At the WC level, HfZrTiN₃ in P3m1 (+3% biaxial strain in the (0001) plane) shows an average DOS within approximately ±0.2 eV of the Fermi level of 0.345 states/eV per atom.